Calculated properties

MACE-MPA-0 (machine-learned potential) predicts that CrCuSeTe in P3m1 has a formation energy per atom of -0.2 eV per atom. PBEsol gives the Co-Ir-Ni compound Co<sub>6</sub>IrNi in P-6m2 a net magnetic moment μ of 1.3 μ_B/atom. PET-OMat-S (machine-learned potential) predicts that B2 VMn has a polycrystalline longitudinal sound velocity of 7.114 km/s, a polycrystalline transverse sound velocity of 3.942 km/s and a Debye temperature from elastic constants of 573.5 K. PBEsol gives the Fe-Ni compound Fe<sub>3</sub>Ni<sub>2</sub> in C2/m (-2.25% uniaxial strain along [001]) a longest Ni bond length in the first coordination shell of 2.816 Å and an average transverse strain of 0.409 %. r2SCAN gives InScO3 in R3c a lowest zone-centre optic mode frequency (negative when imaginary) of 145.3 cm-1. PBE predicts that Ti2Ni3C4 in P63/mmc has a largest atomic spin magnetic moment of 0.000 μB. PET-MAD-S 1.6 (machine-learned potential) predicts that TaNb<sub>2</sub>Si<sub>3</sub>C<sub>6</sub> in P3m1 has a formation energy per atom of -0.1 eV per atom. PET-OMAD-S (machine-learned potential) gives MgGaAlO<sub>4</sub> (magnesium gallium aluminum oxide) in Imma (+2% biaxial strain in the (001) plane) a volume per atom of 10 Å³ per atom.